First-principles data

[r2SCAN with HSE06 band edges] rhombohedral LaOF, point defect F_O, at the chemical potential limit most favorable to the defect: formation energy at the VBM for charge state +1 = -4.59 eV
[r2SCAN with HSE06 band edges] monoclinic strontium niobium nitride Sr2NbN3 (space group C2/c), point defect Ti_Nb, at the chemical potential limit most favorable to the defect: formation energy at the VBM for charge state 0 = 1.35 eV, formation energy at the VBM for charge state -1 = 2.12 eV
[r2SCAN with HSE06 band edges] triclinic NbBiO4, point defect Ti_Nb, 2i, frac. coords. 0.26 0.67 0.18, growth conditions minimizing the defect's E_form: formation energy at the VBM for charge state -1 = 1.95 eV
[r2SCAN+rVV10 with HSE06 band edges] monoclinic calcium magnesium telluride Ca5MgTe6 (space group C2/m), point defect Ca_i, at the chemical potential limit most favorable to the defect (remark: further charges may be stable): formation energy at the VBM for charge state +2 = -0.96 eV, formation energy at the VBM for charge state +1 = 1.28 eV
[r2SCAN with HSE06 band edges] monoclinic Na2Te2O5 (space group C2/c), point defect Nb_Te, 8f site at (0.06, 0.5, 0.18), most favorable growth conditions for the defect: formation energy at the VBM for charge state +1 = 0.11 eV, formation energy at the VBM for charge state 0 = 2.15 eV, formation energy at the VBM for charge state -1 = 4.54 eV
[r2SCAN with HSE06 band edges] low-temperature monoclinic BaBiO3 (space group P21/c), interstitial H, in the growth that favours it most (remark: further charges may be stable): formation energy at the VBM for charge state +1 = 0.30 eV
[r2SCAN with HSE06 band edges] RbNa2BO3 (space group Pmmn), Rb on Na's site, in the growth that favours it most: formation energy at the VBM for charge state 0 = 0.81 eV
[r2SCAN with HSE06 band edges] monoclinic strontium vanadium oxide SrV2O6 (space group C2/m), point defect v_O, 4i, frac. coords. 0.02 0 0.68, growth conditions minimizing the defect's E_form (remark: further charges may be stable; The perfect crystal gains by a distortion that a defect or a carrier set off in another calculation, so it is probably unstable at 0 K, and these numbers are for the undistorted form): formation energy at the VBM for charge state 0 = 1.22 eV
[r2SCAN with HSE06 band edges] double perovskite NbInBa2O6, point defect V_Nb, at the chemical potential limit most favorable to the defect (remark: further charges may be stable): formation energy at the VBM for charge state +3 = 1.89 eV, formation energy at the VBM for charge state +2 = 3.29 eV, formation energy at the VBM for charge state +1 = 5.11 eV, formation energy at the VBM for charge state 0 = 6.40 eV, formation energy at the VBM for charge state -1 = 8.18 eV
[r2SCAN with HSE06 band edges] monoclinic barium lanthanum tantalum oxide Ba2LaTaO6 (space group P2_1/c), point defect Y_Ba, at the chemical potential limit most favorable to the defect (remark: further charges may be stable): formation energy at the VBM for charge state +1 = -1.83 eV, formation energy at the VBM for charge state 0 = 2.89 eV, formation energy at the VBM for charge state -1 = 8.36 eV
[r2SCAN with HSE06 band edges] gamma-MnP4, point defect Se_P, 4a (0.2, 0.25, 0.44), allowed μi giving the lowest defect ΔHf (remark: further charges may be stable): formation energy at the VBM for charge state -1 = 2.79 eV
[r2SCAN with HSE06 band edges] monoclinic calcium bismuth oxide CaBi2O4 (space group C2/m), point defect Mn_Ca, at the chemical potential limit most favorable to the defect (remark: further charges may be stable): formation energy at the VBM for charge state +1 = -1.16 eV, formation energy at the VBM for charge state 0 = 0.79 eV
[r2SCAN+rVV10 with HSE06 band edges] trigonal Bi2Cs3Br9, point defect Gd_Bi, at the chemical potential limit most favorable to the defect (remark: further charges may be stable): formation energy at the VBM for charge state 0 = 0.12 eV
[r2SCAN with HSE06 band edges] monoclinic gallium niobium oxide GaNbO4 (space group C2/m), point defect V_Nb, at the chemical potential limit most favorable to the defect (remark: further charges may be stable): formation energy at the VBM for charge state -3 = 15.24 eV
[r2SCAN with HSE06 band edges] orthorhombic sodium copper titanium sulfide NaCuTiS3 (space group Pnma), point defect Mn_Cu, at the chemical potential limit most favorable to the defect (remark: further charges may be stable): formation energy at the VBM for charge state +1 = -0.03 eV, formation energy at the VBM for charge state 0 = 0.70 eV
[r2SCAN with HSE06 band edges] BaTi2O5 (space group Pnma), Fe on Ti's site, site 4c at 0.27 0.25 0.9, in the growth that favours it most: formation energy at the VBM for charge state +1 = -0.77 eV